Calculated properties

DFT (PBEsol) gives CaCdPb2 in P4/mmm (wavelength: 633, thickness: 10) a chroma C* of 1, a share of sunlight that a flat surface absorbs of 24 %, a transmittance of daylight through a film 10 nm thick of 26 %, a width of the hyperbolic range of photon energy of 0.00 eV and a contrast of the reflectance between polarisations at 633 nm of 6 points.